Calculated properties

Task: estimate the DFT (r2SCAN) result for the (130) facet of YZn (space group Cmcm).
Answer: workfunction 3.58 eV

Task: estimate the DFT (r2SCAN) result for the (10-10) facet of Sc2TiCO2 (space group P63/mmc).
Answer: workfunction 2.99 eV

Task: estimate the DFT (r2SCAN) result for the (110) facet of Ni2ZnSi (space group Fm-3m) (no spin).
Answer: workfunction 4.90 eV

Task: estimate the DFT (PBEsol) result for the (010) facet of KCu5Si3 (space group Cmcm).
Answer: workfunction 3.41 eV

Task: estimate the DFT (r2SCAN) result for the (10-12) facet of Nb5WOs2 (space group P3121).
Answer: workfunction 3.93 eV

Q: What does DFT (r2SCAN) give for the (11-20) facet of Pd8InB (space group P-31m)?
A: The workfunction is 4.80 eV.

Q: What does r²SCAN+rVV10 give for the (001) facet of SrNb2Se4 (space group P21/m)?
A: The workfunction is 4.25 eV.

Q: What does DFT (r2SCAN) give for the (001) facet of Ca2NiSi3 (space group Fddd) (no spin)?
A: The workfunction is 1.94 eV.

Task: estimate the DFT (r2SCAN) result for the (10-1) facet of Y3C2 (space group C2/m).
Answer: workfunction 2.78 eV

Task: estimate the DFT (r2SCAN) result for the (114) facet of TaW2Mo (space group Immm).
Answer: workfunction 4.32 eV

Task: estimate the DFT (r2SCAN) result for the (012) facet of TiNb2Co2NiSi3 (space group Pnma) (no spin).
Answer: workfunction 4.18 eV

Task: estimate the DFT (r2SCAN) result for the (001) facet of CsLaIr4Ge2Si2 (space group P4/mmm).
Answer: workfunction 0.96 eV

Q: What does DFT (r2SCAN) give for the (111) facet of CoCuAl2 (space group Cmme) (no spin)?
A: The workfunction is 4.35 eV.

Q: What does DFT (r2SCAN) give for the (20-1) facet of WAs2 (space group C2/m)?
A: The workfunction is 5.09 eV.

Task: estimate the DFT (r2SCAN) result for the (131) facet of ThAuH (space group Cmcm).
Answer: workfunction 3.40 eV

Task: estimate the DFT (r2SCAN) result for the (105) facet of Sc5AsSe4 (space group Immm).
Answer: workfunction 3.15 eV

Q: What does DFT (r2SCAN) give for the (10-13) facet of PdReN2 (space group P63/mmc)?
A: The workfunction is 4.97 eV.

Q: What does DFT (r2SCAN) give for the (210) facet of B2 IrAl?
A: The workfunction is 4.59 eV.

Task: estimate the DFT (r2SCAN) result for the (110) facet of RaNi2P4 (space group Immm) (no spin).
Answer: workfunction 2.66 eV

Q: What does DFT (r2SCAN) give for the (0001) facet of Co2AgTe (space group P-3m1)?
A: The workfunction is 4.54 eV.

Task: estimate the DFT (PBEsol) result for the (0001) surface of AgHf8C4Br8 (space group P-3m1).
Answer: workfunction 3.90 eV

Task: estimate the DFT (r2SCAN) result for the (331) facet of L21 Co2FeSi.
Answer: workfunction 4.37 eV

Task: estimate the DFT (r2SCAN) result for the (001) facet of TbScFe2Si4 (space group P21/m) (no spin).
Answer: workfunction 4.63 eV

Task: estimate the DFT (PBEsol) result for the (103) facet of Hf2Zr2N5H (space group C2).
Answer: workfunction 2.63 eV